formula & space group & case & method & result & expt. \\
\hline
strontium metatantalate & No. 123 & - & r2SCANh & calculated smallest direct gap 4.065 eV & SrTa2O6 (orthorhombic, Pnma): band gap = 4.4 eV \\
Zr$_2$Pt$_2$GaSb & No. 122 & uniaxial strain ε = +1.6% along [110] & HSE06 hybrid DFT & calculated smallest direct gap 1.327 eV & - \\
TiSnPtS6 & P3m1 & +1.8% shear strain between [1-100] and [11-20] & HSE06+D3(BJ) & calculated smallest direct gap 0.914 eV; energy relative to the unstrained cell 1.277 meV/atom; shear stress 1.178 GPa & - \\
YBS$_3$ & No. 12 & biaxially strained by +1.5% in the (001) plane & WC & calculated smallest direct gap 1.650 eV & - \\